Computed values

Formula	Space group	Case	Method	Remark	Result	measured
ordered Mg0.6Cd0.4O	#71	-	DFT-PBEsol	-	cell length a 3.088 Å; lattice constant b 4.437 Å; unit-cell edge length c 15.86 Å; density 5.772 g cm⁻³; ⟨dNN⟩ 2.139 Å; shortest interatomic distance 2.090 Å	-
MnGe	P213	(001) surface, 6.9 Å film	DFT (LDA)	-	net magnetic moment μ 0.88 μB per atom	-
InSe (indium(II) selenide)	-	two-dimensional crystal	DFT (r2SCAN)	-	ionization energy 5.66 eV	-
LaSbTe	#129	(100)-oriented surface, d_slab = 8.7 Å	PET-OMat-S (machine-learned potential)	-	surface formation energy 0.63 J/m2	-
LaYNb2O8	C2	neutral Li interstitial, 24-atom cell, from the pure elements	RPBE	doubtful: it includes the strain energy of another functional's geometry	formation enthalpy 0.96 eV	-
Mo2TaW	#35	Ti atom occupying a Ta lattice site (Ti_Ta), dopant: Ti, 11.1%	DFT-PBE	-	cell length a 3.193 Å; lattice constant b 4.558 Å; unit-cell edge length c 8.995 Å; average distance from the dopant site to its 8 nearest neighbors 2.788 Å; atomic volume change ΔΩ/Ω0 -0.267 %	-
Al3NiPtTi	#38	(010)-oriented surface, d_slab = 5.8 Å	DFT-PBE	-	work function φ 4.15 eV	-
chalcopyrite CdSnAs2	I-42d	-	DFT-PBEsol	-	enthalpy of formation -0.09 eV per atom	formation enthalpy -60.7 kJ/mol
1T-platinum ditelluride	-	neutral missing Pt atom (v_Pt), in the platinum-rich limit, using a cell of 27 atoms	PET-OMat-S (machine-learned potential)	-	formation enthalpy 2.47 eV	-
N2NbTi	#187	(11-20)-oriented surface, d_slab = 8.7 Å	DFT (r2SCAN)	-	theoretical bandgap 0.00 eV	-
Cu2Th	-	film with its surfaces parallel to the (10-11) planes, ~10 Å thick	DFT-PBEsol	-	work function φ 3.25 eV	-
CoIrSi2	#26	(010)-oriented surface, d_slab = 18.6 Å	DFT-PBE	-	surface formation energy 2.68 J/m2	-
Ge3C5	P-43m	-	GFN1-xTB (tight binding)	-	volume per atom 10.4 Å³/atom	-
AgO	P42/mmc	N substituting for O, 25% N	DFT-PBE	-	D(E) averaged from about 0.4 eV below to about 0.4 eV above EF 0.421 states/eV per atom	-
HfSSe	#8	two-dimensional crystal, layer number N = 1	DFT-PBEsol	-	conduction band minimum below the vacuum level 5.06 eV	-
SnC	Fm-3m	(001) surface, 11.9 Å film	DFT-PBE	doubtful: it includes the strain energy of another functional's geometry	surface formation energy 0.52 J/m2	-
CoFeNi	#44	(010)-oriented surface, d_slab = 8.8 Å	DFT-PBE	-	net magnetic moment μ 1.67 μB per atom	-
LaB6 (lanthanum hexaboride)	#221	Sr atom occupying a La lattice site (Sr_La), sublattice concentration 1/8	PET-MAD-S 1.6 (machine-learned potential)	-	ΔE_sub 0.21 eV	-
Ag2Sr	#74	-	PBEsol+D3(BJ)	-	D(E) averaged from about 0.4 eV below to about 0.4 eV above EF 0.382 states/eV per atom	-
hcp iridium	-	neutral single vacancy (v_Ir), supercell size: 36 atoms, reference: pure elements	DFT (r2SCAN)	doubtful	formation enthalpy 1.09 eV	Ir (Fm-3m): vacancy formation energy 1.97 eV
NiPdSi	#157	neutral Ni-on-Pd antisite (Ni_Pd), supercell size: 27 atoms, reference: pure elements	MACE-MPA-0 (machine-learned potential)	-	formation enthalpy 0.40 eV	-
CdMgO8Zn6	#8	N atom occupying an O lattice site (N_O) (site 2 of 6), sublattice concentration 1/16	DFT-PBEsol	-	cell length a 10.53 Å; lattice constant b 6.539 Å; unit-cell edge length c 7.719 Å; average distance from the dopant site to its 4 nearest neighbors 1.981 Å; atomic volume change ΔΩ/Ω0 0.019 %	-
MgAl2H8 (magnesium tetrahydroaluminate)	#164	two-dimensional crystal, 2 ML	SCAN	-	ionization energy 8.14 eV	-
TiS2 (titanium(IV) sulfide)	#164	two-dimensional crystal, 4 ML	DFT (LDA)	-	work function φ 6.08 eV	-
tetragonal molybdenum digermanide	-	-	DFT-PBEsol	-	D(E) averaged from about 0.2 eV below to about 0.2 eV above EF 0.257 states/eV per atom; average Fermi velocity 3.884 10⁵ m/s	-
Ti3Co4Al5	Pm	Mn substituting for Ti (site 3 of 3), 1 in 6	DFT-PBEsol	-	D(E) averaged from about 0.4 eV below to about 0.4 eV above EF 0.728 states/eV per atom; spin polarisation of the electronic states near the Fermi level 0.01 %; total spin magnetic moment of the cell 3.602 μB; max. atomic spin moment ms 2.724 μB	-
Se4SnV	#12	two-dimensional crystal, 2 ML	PBE+D3(BJ)	doubtful	spin polarisation of the electronic states near the Fermi level 46.58 %	-
ordered Sc0.5In0.5N	#166	neutral missing In atom (v_In), periodic cell with 28 atoms	WC	-	theoretical largest spacing between adjacent energy levels near the Fermi level 2.006 eV; theoretical highest occupied to lowest unoccupied eigenvalue gap 0.000 eV	-
Hf3P8Si3	#44	neutral missing P atom (v_P) (site 3 of 4), periodic cell with 28 atoms	DFT (r2SCAN)	-	D(E) averaged from about 0.4 eV below to about 0.4 eV above EF 0.311 states/eV per atom	-
Sb4Se3S3	Pmn21	sheet, 1 layer	PBE+D3	doubtful	ionization energy 5.25 eV	-
Al10NbW	#149	Cd atom occupying an Al lattice site (Cd_Al) (site 1 of 5), dopant: Cd, 10%	DFT-PBE	-	D(E) averaged from about 0.4 eV below to about 0.4 eV above EF 0.459 states/eV per atom	-
Bi2Nb3Ti3	#155	-	DFT (r2SCAN)	doubtful: it includes the strain energy of another functional's geometry	enthalpy of formation -0.11 eV per atom	-